Simulation summary

crystal; space group; theory; result
GdFeCoSi₂; I-4m2, no. 119; DFT (r2SCAN); "occupation n_5d per Gd atom 2.3; barycentre of the filled part of the Gd 5d band referenced to the Fermi energy -2.94 eV; occupation n_4f per Gd atom 7.0; barycentre of the filled part of the Gd 4f band referenced to the Fermi energy -4.82 eV; occupation n_3d per Fe atom 7.0; barycentre of the filled part of the Fe 3d band referenced to the Fermi energy -1.81 eV"
Sr₆Co₄O₁₃; C2/m, no. 12; r²SCAN+U; "occupation n_3d per Co atom 6.8; normalized first moment of the occupied Co 3d projected density of states about the VBM -4.58 eV; occupation n_2p per O atom 5.2; normalized first moment of the occupied O 2p projected density of states about the VBM -2.15 eV"
CaRhAs₂; I4/mmm, no. 139; DFT (r2SCAN); "occupation n_4d per Rh atom 8.2; barycentre of the filled part of the Rh 4d band referenced to the Fermi energy -3.47 eV; occupation n_4s per As atom 1.7; barycentre of the filled part of the As 4s band referenced to the Fermi energy -11.24 eV; occupation n_4p per As atom 3.8; barycentre of the filled part of the As 4p band referenced to the Fermi energy -3.42 eV"
titanium(IV) telluride (TiTe₂); R-3m, no. 166; r²SCAN+rVV10; "occupation n_3d per Ti atom 2.8; barycentre of the filled part of the Ti 3d band referenced to the Fermi energy -2.36 eV; occupation n_5s per Te atom 1.8; barycentre of the filled part of the Te 5s band referenced to the Fermi energy -11.16 eV; occupation n_5p per Te atom 4.4; barycentre of the filled part of the Te 5p band referenced to the Fermi energy -2.76 eV"
ordered Ba₁.₅Sr₀.₅MgSi₂O₇; Cm, no. 8; DFT (r2SCAN); "occupation n_5p per Ba atom 5.9; normalized first moment of the occupied Ba 5p projected density of states about the VBM -9.85 eV; occupation n_3p per Si atom 0.9; normalized first moment of the occupied Si 3p projected density of states about the VBM -3.39 eV; occupation n_2p per O atom 5.3; normalized first moment of the occupied O 2p projected density of states about the VBM -1.83 eV"
TiNbAuGa; Pmmm, no. 47; DFT (r2SCAN); "occupation n_4s per Ga atom 1.2; barycentre of the filled part of the Ga 4s band referenced to the Fermi energy -7.03 eV; occupation n_4p per Ga atom 2.5; barycentre of the filled part of the Ga 4p band referenced to the Fermi energy -3.23 eV"
LiLaGe2; Pnma; DFT (r2SCAN); "occupation n_4p per Ge atom 3.0; barycentre of the filled part of the Ge 4p band referenced to the Fermi energy -2.70 eV"
CuNiSeS; R3m; DFT (r2SCAN); "occupation n_3p per S atom 4.8; barycentre of the filled part of the S 3p band referenced to the Fermi energy -3.88 eV"
PtAuIn2; P-3m1; DFT (r2SCAN); "occupation n_5p per In atom 1.9; barycentre of the filled part of the In 5p band referenced to the Fermi energy -3.68 eV"
BaMg11Ag; C2/m; DFT (r2SCAN); "occupation n_5p per Ba atom 6.0; barycentre of the filled part of the Ba 5p band referenced to the Fermi energy -13.65 eV; occupation n_4d per Ag atom 9.9; barycentre of the filled part of the Ag 4d band referenced to the Fermi energy -5.14 eV"
LaYRh₂B₂N₂; P4mm, no. 99; DFT (r2SCAN); "occupation n_4d per Rh atom 8.2; barycentre of the filled part of the Rh 4d band referenced to the Fermi energy -3.10 eV; occupation n_2p per B atom 2.1; barycentre of the filled part of the B 2p band referenced to the Fermi energy -4.72 eV; occupation n_2p per N atom 4.0; barycentre of the filled part of the N 2p band referenced to the Fermi energy -4.23 eV"
NaAg₃S₂; Fd-3m, no. 227; DFT (r2SCAN); "occupation n_4d per Ag atom 9.8; normalized first moment of the occupied Ag 4d projected density of states about the VBM -3.77 eV; occupation n_3p per S atom 5.0; normalized first moment of the occupied S 3p projected density of states about the VBM -2.64 eV"
WTe₄Cl; P-1, no. 2; r²SCAN+rVV10; "occupation n_5d per W atom 5.1; normalized first moment of the occupied W 5d projected density of states about the VBM -2.60 eV; occupation n_5s per Te atom 1.9; normalized first moment of the occupied Te 5s projected density of states about the VBM -11.25 eV; occupation n_5p per Te atom 3.9; normalized first moment of the occupied Te 5p projected density of states about the VBM -3.18 eV"
La2PdN2; I4/mmm; DFT (r2SCAN); "occupation n_5d per La atom 1.5; normalized first moment of the occupied La 5d projected density of states about the VBM -2.19 eV; occupation n_4f per La atom 0.2; normalized first moment of the occupied La 4f projected density of states about the VBM -1.57 eV; occupation n_4d per Pd atom 9.0; normalized first moment of the occupied Pd 4d projected density of states about the VBM -2.57 eV"
MgInF₆; Fm-3m, no. 225; DFT (r2SCAN); "occupation n_5s per In atom 0.4; barycentre of the filled part of the In 5s band referenced to the Fermi energy -4.12 eV; occupation n_5p per In atom 0.5; barycentre of the filled part of the In 5p band referenced to the Fermi energy -2.18 eV; occupation n_2p per F atom 5.6; barycentre of the filled part of the F 2p band referenced to the Fermi energy -1.21 eV"
LiScS₂; R-3m, no. 166; DFT (r2SCAN); "occupation n_3d per Sc atom 1.6; occupation n_3p per S atom 5.0; normalized first moment of the occupied S 3p projected density of states about the VBM -2.12 eV"
K₃Cu₂ZnF₉; C2, no. 5; r²SCAN+U; "occupation n_2p per F atom 5.8; normalized first moment of the occupied F 2p projected density of states about the VBM -2.97 eV"
NiMn15O32; R-3m; r²SCAN+U; "occupation n_3d per Ni atom 8.0; normalized first moment of the occupied Ni 3d projected density of states about the VBM -3.58 eV; occupation n_3d per Mn atom 4.8; normalized first moment of the occupied Mn 3d projected density of states about the VBM -3.65 eV; occupation n_2p per O atom 4.8; normalized first moment of the occupied O 2p projected density of states about the VBM -2.65 eV"
SrCa2CoF8; P2/m; r²SCAN+U; "occupation n_3d per Co atom 7.1; normalized first moment of the occupied Co 3d projected density of states about the VBM -1.92 eV; occupation n_2p per F atom 5.8; normalized first moment of the occupied F 2p projected density of states about the VBM -2.72 eV"
YMn₂Al₁₀; Cmcm, no. 63; DFT (r2SCAN); "occupation n_4d per Y atom 2.3; barycentre of the filled part of the Y 4d band referenced to the Fermi energy -2.58 eV; occupation n_3d per Mn atom 6.0; barycentre of the filled part of the Mn 3d band referenced to the Fermi energy -2.17 eV; occupation n_3p per Al atom 2.2; barycentre of the filled part of the Al 3p band referenced to the Fermi energy -4.00 eV"
Hf6RuAl2; P-62m; DFT (r2SCAN); "occupation n_5d per Hf atom 3.0; barycentre of the filled part of the Hf 5d band referenced to the Fermi energy -1.73 eV; occupation n_4d per Ru atom 7.3; barycentre of the filled part of the Ru 4d band referenced to the Fermi energy -2.76 eV; occupation n_3p per Al atom 2.4; barycentre of the filled part of the Al 3p band referenced to the Fermi energy -2.34 eV"
HfPt₇Si₂; I4/mmm, no. 139; DFT (r2SCAN); "occupation n_5d per Hf atom 2.9; barycentre of the filled part of the Hf 5d band referenced to the Fermi energy -4.07 eV; occupation n_5d per Pt atom 9.0; barycentre of the filled part of the Pt 5d band referenced to the Fermi energy -4.09 eV; occupation n_3p per Si atom 2.8; barycentre of the filled part of the Si 3p band referenced to the Fermi energy -5.55 eV"
C₃₆H₂₀F₄N₁₀O₈; P-1, no. 2; r²SCAN+rVV10; "occupation n_2p per N atom 2.7; normalized first moment of the occupied N 2p projected density of states about the VBM -6.21 eV; occupation n_2p per F atom 5.0; normalized first moment of the occupied F 2p projected density of states about the VBM -7.30 eV"
Mg₄RhIrSn₂; P-6m2, no. 187; DFT (r2SCAN); "occupation n_4d per Rh atom 8.8; barycentre of the filled part of the Rh 4d band referenced to the Fermi energy -2.31 eV; occupation n_5d per Ir atom 8.5; barycentre of the filled part of the Ir 5d band referenced to the Fermi energy -2.52 eV; occupation n_5s per Sn atom 1.6; barycentre of the filled part of the Sn 5s band referenced to the Fermi energy -7.89 eV"
YBiGeO5; Pbca; DFT (r2SCAN); "occupation n_4s per Ge atom 0.5; normalized first moment of the occupied Ge 4s projected density of states about the VBM -6.61 eV; occupation n_4p per Ge atom 1.0; normalized first moment of the occupied Ge 4p projected density of states about the VBM -3.80 eV; occupation n_2p per O atom 5.0; normalized first moment of the occupied O 2p projected density of states about the VBM -2.12 eV"
K₂Tl₂CdF₆; C2/m, no. 12; DFT (r2SCAN); "occupation n_4d per Cd atom 9.9; normalized first moment of the occupied Cd 4d projected density of states about the VBM -5.77 eV; occupation n_2p per F atom 5.7; normalized first moment of the occupied F 2p projected density of states about the VBM -2.27 eV"
Y₂Al₂Sn; P4/mbm, no. 127; DFT (r2SCAN); "occupation n_5p per Sn atom 2.8; barycentre of the filled part of the Sn 5p band referenced to the Fermi energy -3.11 eV"
C₁₈H₂₂N₂O₄; P-1, no. 2; r²SCAN+rVV10; "occupation n_2p per C atom 2.8; normalized first moment of the occupied C 2p projected density of states about the VBM -4.33 eV; occupation n_1s per H atom 0.7; normalized first moment of the occupied H 1s projected density of states about the VBM -4.90 eV; occupation n_2p per O atom 4.7; normalized first moment of the occupied O 2p projected density of states about the VBM -2.99 eV"
Cs2Co3S4; P63/mmc; DFT (r2SCAN); "occupation n_5p per Cs atom 6.0; normalized first moment of the occupied Cs 5p projected density of states about the VBM -8.89 eV; occupation n_3d per Co atom 7.7; normalized first moment of the occupied Co 3d projected density of states about the VBM -1.37 eV; occupation n_3p per S atom 4.7; normalized first moment of the occupied S 3p projected density of states about the VBM -3.62 eV"
Cs₃Fe₂Cl₉; P6₃/mmc, no. 194; r²SCAN+U+rVV10; "occupation n_5p per Cs atom 6.0; normalized first moment of the occupied Cs 5p projected density of states about the VBM -5.82 eV; occupation n_3d per Fe atom 5.8; normalized first moment of the occupied Fe 3d projected density of states about the VBM -5.56 eV; occupation n_3p per Cl atom 5.6; normalized first moment of the occupied Cl 3p projected density of states about the VBM -1.38 eV"
TaVIr2Ge2; Pm; DFT (r2SCAN); "occupation n_4s per Ge atom 1.4; normalized first moment of the occupied Ge 4s projected density of states about the VBM -9.07 eV; occupation n_4p per Ge atom 3.1; normalized first moment of the occupied Ge 4p projected density of states about the VBM -3.36 eV"
Y₂Ir₂ZnAl; Ibam, no. 72; DFT (r2SCAN); "occupation n_3p per Al atom 2.2; barycentre of the filled part of the Al 3p band referenced to the Fermi energy -4.11 eV"